DFT results

Formula	Space group	Case	Functional	Result
Mn4Al3Sn	P4/nmm	-	r2SCAN meta-GGA	heat of formation -0.09 eV/atom
SrSn5As4	P2/m	(201) surface	r2SCAN meta-GGA	WF 3.74 eV
CdSe2	Pbca	-	r²SCAN+rVV10	magnetization M 0.00 Bohr magnetons per atom
YNi6Si6	P-4b2	-	r2SCAN meta-GGA	modulus of rigidity 88 GPa; elastic modulus 227 GPa
B1 cerium monocarbide	-	-	r2SCAN meta-GGA	K_0 122 GPa
NdB3C3	Pm-3n	neutral B vacancy (V_B), B-rich regime	r2SCAN meta-GGA	formation energy E_f -0.65 eV
Sc15VRu8OsPt7	R3m	(21-34) surface	r2SCAN meta-GGA	surface energy per unit area 2.10 J/m^2
LiMg14InSeS15	Amm2	-	HSE06 hybrid DFT	mean atomic volume 17.8 A^3/atom